[r²SCAN+rVV10 with HSE06 band edges] Fm-3m NaBr (100)/P63mc CdSe (10-10): valence band step from CdSe to NaBr = -1.41 eV, conduction band step from CdSe to NaBr = 2.47 eV
[r²SCAN+rVV10 with HSE06 band edges] F-43m CdTe (110)/P42/nmc HgI2 (001): valence band step from HgI2 to CdTe = 0.946 eV, conduction band step from HgI2 to CdTe = 0.468 eV
[r²SCAN+rVV10 with HSE06 band edges] I-42d AgAlS2 (103)/R-3m Ba3As2O8 (0001): valence band step from Ba3As2O8 to AgAlS2 = 0.352 eV, conduction band step from Ba3As2O8 to AgAlS2 = -2.73 eV
[r²SCAN+rVV10 with HSE06 band edges] Pnma SrHfO3 (010)/Fm-3m MgO (100): valence band step from MgO to SrHfO3 = -0.282 eV, conduction band step from MgO to SrHfO3 = -1.23 eV
[r²SCAN+rVV10 with HSE06 band edges] Fm-3m LiCl (100)/F-43m ZnS (100): valence band step from ZnS to LiCl = -2.72 eV, conduction band step from ZnS to LiCl = 1.77 eV
[r²SCAN+rVV10 with HSE06 band edges] Fm-3m NaF(100) on I4/mmm Na2HgO2(110): valence band step from Na2HgO2 to NaF = -3.11 eV, conduction band step from Na2HgO2 to NaF = 2.94 eV
[r²SCAN+rVV10 with HSE06 band edges] Cmcm BaPdS2 (110)/I-42d CuInS2 (101): valence band step from CuInS2 to BaPdS2 = -0.273 eV, conduction band step from CuInS2 to BaPdS2 = -0.259 eV
[r²SCAN+rVV10 with HSE06 band edges] Fm-3m SrCl2 (110)/R-3m Sr2NI (0001): valence band step from Sr2NI to SrCl2 = -0.930 eV, conduction band step from Sr2NI to SrCl2 = 2.92 eV
[r²SCAN+rVV10 with HSE06 band edges] F-43m CdSe (100)/Fm-3m PbSe (100), lattice match 2: valence band step from PbSe to CdSe = -0.944 eV, conduction band step from PbSe to CdSe = 0.136 eV
[r²SCAN+rVV10 with HSE06 band edges] Pm-3m SrMnO3(110) on Fm-3m CeO2(110): valence band step from CeO2 to SrMnO3 = 0.0428 eV, conduction band step from CeO2 to SrMnO3 = -1.48 eV
[r²SCAN+rVV10 with HSE06 band edges] Fm-3m LiI (100)/I-42d MgSiAs2 (101): valence band step from MgSiAs2 to LiI = -1.81 eV, conduction band step from MgSiAs2 to LiI = 1.40 eV
[r²SCAN+rVV10 with HSE06 band edges] Fm-3m SrCl2 (110)/Fm-3m ZrO2 (110), lattice match 2: valence band step from ZrO2 to SrCl2 = -0.872 eV, conduction band step from ZrO2 to SrCl2 = 0.780 eV
[r²SCAN+rVV10 with HSE06 band edges] P-3m1 MgCl2 (0001)/Pmn21 AgCu2PS4 (010): valence band step from AgCu2PS4 to MgCl2 = -3.04 eV, conduction band step from AgCu2PS4 to MgCl2 = 1.47 eV
[r²SCAN+rVV10 with HSE06 band edges] P4/nmm LaOCl (001)/P-43m Cu3NbSe4 (100): valence band step from Cu3NbSe4 to LaOCl = -2.49 eV, conduction band step from Cu3NbSe4 to LaOCl = 0.962 eV
[r²SCAN+rVV10 with HSE06 band edges] P-3m1 La2O3(0001) on C2/m Zn2V2O7(110): valence band step from Zn2V2O7 to La2O3 = -0.0264 eV, conduction band step from Zn2V2O7 to La2O3 = 1.80 eV
[r²SCAN+rVV10 with HSE06 band edges] Fm-3m Li2O(111) on Cmc21 Mg2PN3(100): valence band step from Mg2PN3 to Li2O = -1.79 eV, conduction band step from Mg2PN3 to Li2O = -0.277 eV
[r²SCAN+rVV10 with HSE06 band edges] F-43m ZnS(110) on Pmc21 InGaN2(100) [wurtzite (11-20)]: valence band step from InGaN2 to ZnS = -0.287 eV, conduction band step from InGaN2 to ZnS = 1.52 eV
[r²SCAN+rVV10 with HSE06 band edges] P-3m1 CaI2(0001) on P-3m1 CaMg2Sb2(0001): valence band step from CaMg2Sb2 to CaI2 = -3.89 eV, conduction band step from CaMg2Sb2 to CaI2 = -0.784 eV
[r²SCAN+rVV10 with HSE06 band edges] Fm-3m RbF (100)/Fm-3m CsF (100): valence band step from CsF to RbF = -0.103 eV, conduction band step from CsF to RbF = 0.294 eV
[r²SCAN+rVV10 with HSE06 band edges] R-3m RbNdS2 (10-14)/Pm-3m SrTiO3 (100) (remark: 4f levels left out): valence band step from SrTiO3 to RbNdS2 = 1.54 eV, conduction band step from SrTiO3 to RbNdS2 = 1.28 eV
[r²SCAN+rVV10 with HSE06 band edges] P4/nmm TmOI (001)/Fd-3m ZnAl2O4 (100) (remark: 4f levels left out): valence band step from ZnAl2O4 to TmOI = 2.09 eV, conduction band step from ZnAl2O4 to TmOI = 0.0591 eV
[r²SCAN+rVV10 with HSE06 band edges] I-42d CuBSe2 (101)/I4mm BaSrTi2O6 (100) [perovskite (110)]: valence band step from BaSrTi2O6 to CuBSe2 = 2.52 eV, conduction band step from BaSrTi2O6 to CuBSe2 = 1.56 eV
[r²SCAN+rVV10 with HSE06 band edges] I41/amd Mg2NF (001)/Fm-3m LiF (100): valence band step from LiF to Mg2NF = 5.15 eV, conduction band step from LiF to Mg2NF = -3.03 eV
[r²SCAN+rVV10 with HSE06 band edges] Fm-3m CdF2 (110)/I41/amd TiO2 (101): valence band step from TiO2 to CdF2 = -1.79 eV, conduction band step from TiO2 to CdF2 = -0.153 eV
[r²SCAN+rVV10 with HSE06 band edges] F-43m InP (110)/C2/m As2Te3 (201): valence band step from As2Te3 to InP = -0.422 eV, conduction band step from As2Te3 to InP = 0.294 eV
[r²SCAN+rVV10 with HSE06 band edges] I41/a CaWO4 (001)/Pm-3m LaAlO3 (100): valence band step from LaAlO3 to CaWO4 = -1.25 eV, conduction band step from LaAlO3 to CaWO4 = -0.533 eV
[r²SCAN+rVV10 with HSE06 band edges] Pmc21 InGaN2 (100) [wurtzite (11-20)]/F-43m ZnSe (100): valence band step from ZnSe to InGaN2 = 0.208 eV, conduction band step from ZnSe to InGaN2 = -0.539 eV
[r²SCAN+rVV10 with HSE06 band edges] I41/a CaWO4(001) on I41/a SrWO4(001): valence band step from SrWO4 to CaWO4 = 0.0613 eV, conduction band step from SrWO4 to CaWO4 = -0.307 eV
[r²SCAN+rVV10 with HSE06 band edges] Fm-3m KCl (100)/Fm-3m SrS (100): valence band step from SrS to KCl = -2.72 eV, conduction band step from SrS to KCl = 0.460 eV
[r²SCAN+rVV10 with HSE06 band edges] F-43m ZnSe (110)/P21/c LaTaO4 (001), lattice match 2: valence band step from LaTaO4 to ZnSe = 2.51 eV, conduction band step from LaTaO4 to ZnSe = -0.144 eV
[r²SCAN+rVV10 with HSE06 band edges] Fm-3m MgO (100)/P-3m1 CaCd2Sb2 (10-11): valence band step from CaCd2Sb2 to MgO = -3.34 eV, conduction band step from CaCd2Sb2 to MgO = 2.77 eV
[r²SCAN+rVV10 with HSE06 band edges] Pnma SrHfO3 (010)/Pm-3m CsPbCl3 (100): valence band step from CsPbCl3 to SrHfO3 = -2.57 eV, conduction band step from CsPbCl3 to SrHfO3 = 1.62 eV